Computed values

Compound & Space group & Case & Functional & Result & measured \\
\hline
δ′-dititanium nitride & - & (001) surface plane, thickness t = 4.4 Å & LDA & surface energy per unit area 2.18 J/m² & - \\
NiRuHf2 & P4/mmm, No. 123 & (110) surface plane, thickness t = 6.8 Å & PBEsol & density of states N(E) averaged over approximately EF ± 0.2 eV 0.755 states/eV per atom & - \\
In4Se3S & Cm, No. 8 & two-dimensional structure, number of layers: 1 & HSE06@PBE & computed Eg^dir 2.455 eV & - \\
monoclinic zirconia & P21/c, No. 14 & (010) surface plane, thickness t = 5.2 Å & revPBE & conduction band minimum below the vacuum level 1.58 eV & ZrO2 (phase not stated): electron affinity 2.5 eV \\